Computed values

PBEsol on HSE06 geometries gives S at the O position paired with Ca at the Hf position (SO–CaHf) in monoclinic HfO2 (charge -1, spin 1/2, on the O site with 3 Hf at a mean 2.08 Å, about C1 symmetry) (remark: this charge is never the stable one) a total spin-up minus spin-down population of the Ca atoms of 0.02 electrons, a total spin-up minus spin-down population of the Hf atoms of 0.02 electrons, a total spin-up minus spin-down population of the O atoms of 0.44 electrons and a total spin-up minus spin-down population of the S atoms of 0.53 electrons.
PBEsol on HSE06 geometries predicts that Fe at the Ga position paired with Ca at the Ga position (FeGa–CaGa) in β-Ga2O3 (charge -1, spin 5/2, on the Ga site with 6 O at a mean 2.00 Å and the Ga site with 6 O at a mean 2.00 Å, about C1 symmetry) has a total spin-up minus spin-down population of the Ca atoms of 0.00 electrons, a total spin-up minus spin-down population of the Fe atoms of 4.02 electrons, a total spin-up minus spin-down population of the Ga atoms of 0.07 electrons and a total spin-up minus spin-down population of the O atoms of 0.90 electrons.
PBEsol on HSE06 geometries gives N at the O position paired with Ca at the Y position (NO–CaY) in cubic Y2O3 (charge +1, spin 1/2, on the Y site with 6 O at a mean 2.28 Å, about C1 symmetry) a total spin-up minus spin-down population of the Ca atoms of 0.02 electrons, a total spin-up minus spin-down population of the N atoms of 0.65 electrons, a total spin-up minus spin-down population of the O atoms of 0.30 electrons and a total spin-up minus spin-down population of the Y atoms of 0.03 electrons.